According to r²SCAN, an O atom (bonded to 1 Ga and 2 Zn; 2.71 Å from the defect) at an O vacancy with one H 3.9 Å away (charge -1; as H on metal; the missing O was bonded to 3 Ga; the metals nearest to the vacant site are Ga at 1.3 Å, Ga at 1.5 Å, Zn at 1.8 Å, Zn at 3.2 Å and Zn at 3.3 Å) in amorphous gallium-zinc oxide (1:1 Ga:Zn) (remark: not checked against measurements; a learned potential made the glass; metals trap two of the electrons; without the cell's charged background, about 0.2 eV higher per unit of positive charge; with the core hole its sign may differ) has an initial-state chemical shift of the O 1s binding energy from its mean in the defect-free film of -0.41 eV and an O 1s binding energy shift without final-state effects, relative to the same atom in the absence of the defect of -0.10 eV.

At the RPBE//rev-vdW-DF2 level, the reaction Al(CH3)2Cl* → Al(CH3)Cl* + CH3* on Al/Ni-terminated NiAl(110) precovered with 3.2 CH2CHCH2 per nm² (0.94 nm² cell) (remark: the barrier may be too high, as the path starts above the reactants' lowest state; the saddle has no imaginary mode on a rigid slab; the reactant is unbound in this method, so this means little) shows an activation energy (Ea) relative to the adsorbed reactant state of 0.69 eV.